{"compound": "amorphous InGaZnO4 cooled from the melt at 270 K/ps", "system": "O atom (bonded to 1 In, 1 Ga and 1 Zn at 1.84 to 2.11 Å), defect-free, quenched sample 1", "method": "r2SCAN with semicore states", "remark": "such values missed their lab check; a learned potential made the glass", "¹⁷O NMR quadrupolar coupling parameter C_Q [MHz]": -4.29}